First-principles data

Task: estimate the PBEsol result for the Sm2FeGe4 (113) surface (space group Amm2, #38).
Answer: γ_surf 1.20 J/m2

Q: What does PBEsol+DMFT at 600 K with a fixed double counting give for Fe3Al2Ge4 (space group Cmcm, #63)?
A: The relative DMFT spectral weight of the magnetic ions at the poorer gap edge (taken as 0 for no gap or a gap set by a wide band) is 0.00 %.

Q: What does HSE06 give for ordered AgTe0.5S1.5 (space group Cc, #9)?
A: The calculated minimum direct band gap is 2.27 eV and the calculated band gap including spin-orbit coupling is 2.23 eV.

Task: estimate the r2SCAN result for the (10-11) surface of Ag6MgF12 (space group R-3).
Answer: electron work function 6.46 eV

Q: What does r2SCAN give for Ti2Si (space group I4/mcm)?
A: The density is 4.44 g/cm^3, the ΔE vs. competing phases is -1 meV/atom, the cohesive energy Ec is 5.39 eV/atom and the density of states at the Fermi level is 0.43 per eV per atom.

Task: estimate the r2SCAN result for Cu2Cr3TiS8 (space group R-3m, #166).
Answer: highest magnetic moment on any atom 2.70 μ_B, magnetisation μ0M 0.39 T, magnitude of the spin polarization at the Fermi level 75 % and energy gain of the FM state over the most stable alternative spin configuration 6 meV per magnetic atom

Task: estimate the r2SCAN+rVV10 result for In2SnSe (space group I-42d, #122).
Answer: shear modulus μ 17 GPa and Young's modulus E 45 GPa

Task: estimate the r2SCAN result for CdAl4P4Se (space group R3m, #160).
Answer: shear modulus μ 41 GPa and Young's modulus E 106 GPa